DFT results

We ran SevenNet-l3i5 (machine-learned potential) on rhombohedral Al₄C₃ and found that its formation energy from the elements is -0.16 eV per atom. In the lab, Al4C3 (R-3m) shows a formation enthalpy of -51.6 kcal/mol (298 K).
When Cl₆CsKSn(110) surface in F4̄3m (thickness t = 3.7 Å) is calculated with PET-OMAD-S (machine-learned potential), the surface formation energy is 0.09 J m⁻².
We ran PBEsol on W6C5 in C2/m and found that its formation energy from the elements is 0.07 eV per atom.
When a neutral Ge-site vacancy in GeI₂Y₂ in R3̄m (35-atom supercell, elemental reference states) is calculated with LDA (remark: doubtful: it includes the strain energy of another functional's geometry), the formation energy is 2.52 eV.
When CoFe(100) surface in Cmmm (thickness t = 8.5 Å) is calculated with SevenNet-0 (machine-learned potential), the surface formation energy is 2.70 J m⁻².
When a neutral O vacancy (next to 1 Cu and 3 In) in CuInAlO4 in R3m (28-atom cell) is calculated with PBEsol, the DOS within ~0.4 eV of E_F is 0.311 states/eV per atom, the spin polarisation of the electronic states near the Fermi level is -49.07 %, the total spin moment m_s of the cell is 3.938 μ_B and the largest single-site spin moment (m_max) is 0.663 μ_B.
We ran HSE06@PBE on CdPbSSe(101̄0) surface in P6₃mc (thickness t = 10.7 Å) and found that its ionization potential (IP) is 5.75 eV.
When a neutral Ni-site vacancy in Ni₃O₄Zn in R3̄m (32 atoms/cell) is calculated with WC, the total spin moment m_s of the cell is 0.000 μ_B and the largest single-site spin moment (m_max) is 1.359 μ_B.